formula  system  functional  mean NN distance [Å]  out-of-plane distance between the outermost atoms [Å]  average distance from the Sn site to its 6 nearest neighbors [Å]
SnSSe  two-dimensional crystal, on the lattice of WSSe  PBE  2.633  3.837  2.689